Simulation summary

reaction Ru(C6H6)(chd)* → Ru(C6H6)* + chd* on Al-terminated RuAl(100), chd: 1,3-cyclohexadiene / harmonic transition-state theory on RPBE//rev-vdW-DF2 (remark: a lower path, on which other bonds change too, may exist; a much lower path may exist; no saddle, and the path may rise further) / log10 of the backward rate constant in s⁻¹ (300 °C, per site at unit coverages) -38.4 / log10 of the reaction probability per collision from the gas (300 °C) -39.1
methylated amorphous SiO₂ with 2.8 Si-CH₃/nm² and 1.4 OH/nm² (model of SiOCH), reaction O-H* + Hf(NEtMe)4 → O-Hf(NEtMe)3* + HNEtMe (Hf(NEtMe)4 = tetrakis(ethylmethylamido)hafnium), 1.45 nm² cell, gas at 10 Pa / transition-state theory on rev-vdW-DF2//r2SCAN+rVV10 (remark: this method missed its lab check on sticking probabilities; an upper limit; no saddle was found; one patch of a glass that a learned potential made; the slab may have a lower form) / log10 of the net rate per site in s⁻¹, ignoring competing reactions (150 °C) 4.1 / log10 of the net rate per site in s⁻¹, ignoring competing reactions (250 °C) 4.1 / log10 of the net rate per site in s⁻¹, ignoring competing reactions (350 °C) 4.0 / log10 of the net rate per site in s⁻¹, ignoring competing reactions (450 °C) 4.0
gas-phase reaction AsMe2(OH) → AsMe2 + OH / CCSD(T)//PBE0-D3(BJ) (remark: not checked against measurements) / bond dissociation enthalpy at 298 K 350.4 kJ/mol
fragmentation of an adsorbed star-shaped C4 cluster into adsorbed CCC and a carbon adatom on rhodium (111), star-C4: three bare carbon atoms around a fourth / RPBE//rev-vdW-DF2 (remark: not checked against measurements) / reaction energy (each species adsorbed separately) -0.58 eV
wz-ZnO with Hf and compensating vacancies on 2.08% and 2.08% of the cation lattice sites, respectively, stress-free, one quasi-random Zn46HfO48 cell / DFT-PBEsol (remark: not checked against measurements) / lattice constant a 3.242 Å / lattice constant c 5.202 Å
Li₂In [#63], r2SCAN structure, axes c < a < b / HSE06 + Boltzmann transport with a constant mean free path (remark: not checked against measurements) / transverse orbital magnetoresistance Δρ/ρ (averaged over three axes, with field times mean free path at 100 T nm) 1.8 % / transverse orbital magnetoresistance Δρ/ρ (averaged over three axes, with field times mean free path at 1000 T nm) 35 % / longitudinal orbital magnetoresistance Δρ/ρ (averaged over three axes, with field times mean free path at 100 T nm) 0.45 % / longitudinal orbital magnetoresistance Δρ/ρ (averaged over three axes, with field times mean free path at 1000 T nm) 11 %
SiF3 adsorbed on Mo(110) / rev-vdW-DF2 / shortest bond from adsorbate F to surface Mo 2.43 Å / shortest bond from adsorbate Si to surface Mo 2.50 Å / longest F-Si bond length within the adsorbate 1.68 Å
amorphous Al₂O₃ film surface with an areal OH density of 7.2/nm², reaction O-[C3H9Si]* + MoOF4 → O-MoOF3* + [C3H9Si]F at a full inhibitor layer of (dimethylamino)trimethylsilane (bound by SiMe3(NMe2) + H* → SiC3H9* + C2H7N; 2.7 per nm²), 1.11 nm² cell / optB88-vdW//r2SCAN+rVV10 (remark: not checked against measurements; an unconfirmed saddle; one patch of a glass that a learned potential made; the slab has a lower form) / transition-state energy (relative to the separated reactants) 0.21 eV / activation barrier (from the adsorbed state) 0.94 eV
N2H4 adsorbed on bare Ge(100), with buckled dimers (p(2×2)), coverage 0.78 per nm², intact / r2SCAN+rVV10 / net Bader charge on the adsorbate 0.14 e / vacuum level shift on adsorption -0.47 eV
a-InGaZnO₄ model prepared by cooling at 3 K/ps, O atom (bonded to 2 In and 1 Ga; to 2 In and 2 Ga without the defect; 2.62 Å from the defect) at an O vacancy (charge 0; the missing O was bonded to 3 Ga; nearest metals Ga at 1.7 Å, Ga at 1.9 Å, Ga at 2.4 Å, Ga at 2.8 Å and Zn at 3.3 Å) / DFT-r2SCAN (remark: such values missed their lab check; a learned potential made the glass) / quadrupole coupling C_Q of ¹⁷O 3.61 MHz / field-gradient asymmetry η 0.22
V₂H [#141], r2SCAN structure / r2SCAN + Boltzmann transport with a constant mean free path (remark: this method missed its lab check) / apparent carrier density from the size of the mean Hall coefficient at 295 K 4.15 ×10²² cm⁻³ / Hall mobility at 295 K per nm of mean free path 1.96 cm²/(V s)
a-InGaZnO (In:Ga:Zn = 1:1:2), In atom (bonded to 6 O at 2.06 to 2.29 Å), defect-free, quenched sample 4 / r2SCAN with semicore states (remark: such values missed their lab check, which had only other elements; a learned potential made the glass) / quadrupole coupling C_Q of ¹¹⁵In 167 MHz
pristine Cu(100), MoF6 adsorbed, 1.01 nm² cell / r2SCAN+rVV10 / molecular adsorption energy (negative if bound) -1.97 eV
Ni₃B [#62], r2SCAN structure, axes c < a < b / HSE06 + Boltzmann transport with a constant mean free path (remark: not checked against measurements) / transverse orbital magnetoresistance Δρ/ρ (averaged over three axes, with field times mean free path at 100 T nm) 2.2 % / transverse orbital magnetoresistance Δρ/ρ (averaged over three axes, with field times mean free path at 1000 T nm) 43 % / longitudinal orbital magnetoresistance Δρ/ρ (averaged over three axes, with field times mean free path at 100 T nm) 1.2 % / longitudinal orbital magnetoresistance Δρ/ρ (averaged over three axes, with field times mean free path at 1000 T nm) 21 %
O vacancy near the interface of the (001) face of monoclinic HfO₂ on amorphous SiO₂, 0.6 Å into the amorphous SiO2 from interface 1, at a site bonded to 1 Hf + 1 Si / DFT-HSE06 (remark: one site in one model; this method missed its lab check) / transition level above valence band of monoclinic HfO2 (+2/0) 4.13 eV / transition level below conduction band of monoclinic HfO2 (+2/0) 1.55 eV / transition level above valence band of amorphous SiO2 (+2/0) 4.67 eV / transition level below conduction band of amorphous SiO2 (+2/0) 2.80 eV / transition level above valence band of monoclinic HfO2 (0/-1) 5.54 eV / transition level below conduction band of monoclinic HfO2 (0/-1) 0.14 eV
gaseous GeF3(OH), name: trifluoro(hydroxy)germane / binary-encounter-Bethe (BEB) theory on Hartree-Fock orbitals with an ωB97M-V threshold (remark: not checked against measurements) / electron-impact ionization rate coefficient (Maxwellian electrons, kT = 2 eV) 1.2e-17 m³/s / electron-impact ionization rate coefficient (Maxwellian electrons, kT = 3 eV) 2.2e-16 m³/s / electron-impact ionization rate coefficient (Maxwellian electrons, kT = 5 eV) 2.8e-15 m³/s / electron-impact ionization rate coefficient (Maxwellian electrons, kT = 10 eV) 2.5e-14 m³/s
wurtzite AlN [P63mc], interstitial N, charge 0, spin 1/2, about Cs symmetry, nucleus: Al with 4 N at 1.87 to 1.90 Å, 4.44 Å from the atom with the most spin, mean of 2 alike / DFT-HSE06 (remark: the isotropic part lacks core polarization) / principal ²⁷Al hyperfine value (smallest in size) 3.35 MHz / principal ²⁷Al hyperfine value (middle in size) 3.41 MHz / principal ²⁷Al hyperfine value (largest in size) 5.28 MHz
CH₂N* dissociation to HCN* + H* over Si-terminated TiSi(210) (lattice constants b < c < a) / optB88-vdW//rev-vdW-DF2 (remark: not checked against measurements) / reaction energy (each species adsorbed separately) 0.59 eV
Ru(tmm)(CO)3 adsorbed on Ru(0001) precovered with 10.1 O per nm², 1.59 nm² cell, tmm: trimethylenemethane / r2SCAN+rVV10//rev-vdW-DF2 (remark: the same calculation in rev-vdW-DF2 missed its lab check on clean surfaces; an adsorbed state may be short-lived) / change in adsorption energy from the clean surface (positive if weaker) 1.96 eV
3C-SiC [F-43m], Pt on C's site, charge +1, 1 unpaired electron, no free-carrier scattering, 1e20 defects/cm³ / PBEsol (partly with r2SCAN force constants) + T-matrix and Boltzmann transport (remark: the same calculation in r2SCAN missed its lab check on dopants that give free carriers; the defect's scattering is probably a little low; leaves out scattering by the defect's spin or reorientation; from a small supercell, whose images affect the defect strongly; rough, as it relaxed to another structure than r2SCAN's; that move may be an artifact of one k-point; rough, as its distortion may be an artifact of one k-point) / mean phonon-defect scattering rate (2 THz) 240 ns⁻¹ / mean phonon-defect scattering rate (3 THz) 200 ns⁻¹ / mean phonon-defect scattering rate (4 THz) 31 ns⁻¹ / mean phonon-defect scattering rate (6 THz) 49 ns⁻¹ / mean phonon-defect scattering rate (8 THz) 130 ns⁻¹ / mean phonon-defect scattering rate (12 THz) 140 ns⁻¹
bilayer WSSe with the Se–Se interface (S–W–Se/Se–W–S) and AbA BcB stacking, sites lettered from the bottom, anions in capitals / r2SCAN+rVV10 (remark: not checked against measurements) / valence band maximum relative to the vacuum above (at Γ) -5.859 eV / share of the valence band maximum on layer 1 from the bottom 45 % / share of the valence band maximum on layer 2 from the bottom 55 % / conduction band minimum relative to the vacuum above (at 0.55 of the way from Γ to K) -4.251 eV / share of the conduction band minimum on layer 1 from the bottom 57 % / share of the conduction band minimum on layer 2 from the bottom 43 %
solid Cu(C7H10F6NO)2 (C7H10F6NO has SMILES CNC(C)CC([O-])(C(F)(F)F)C(F)(F)F), molecular crystal, space group P2/c, 2 formula units per primitive cell / PBE0-D4//rev-vdW-DF2 (remark: the same calculation in rev-vdW-DF2 missed its lab check on differences between like compounds; melting and decomposition are ignored; this method overstates metal-organics' vapor pressures, on average over tenfold) / log10 of the vapor pressure in Pa (25 °C) -1.2 / log10 of the vapor pressure in Pa (100 °C) 2.3 / log10 of the vapor pressure in Pa (150 °C) 4.0 / log10 of the vapor pressure in Pa (200 °C) 5.2 / sublimation temperature at a vapor pressure of 1 Torr 368 K
hydroxylated monoclinic HfO2(-111), with 2.3 terminal OH and 2.3 bridging OH per nm², band of the torsion of OH bonded to Hf (mixed with the motion of the slab's own bonds; one mode per cell) at the reacting site before the step O-H* + MoO2Cl2 → O-MoO2Cl* + HCl, 1.3 nm² cell / DFT-PBEsol (remark: not checked against measurements; less sure, as it couples to atoms that were held) / infrared intensity (per cell, field normal to the surface) 29 km/mol
gas-phase dissociative ionization e⁻ + MnMe(CO) → MnMe + CO⁺ + 2 e⁻ / r2SCAN-D4//ωB97X-D3(BJ) (remark: not checked against measurements; a structure keeps a stray imaginary mode; a ground state's spin is unsure) / thermochemical threshold energy at 0 K 15.00 eV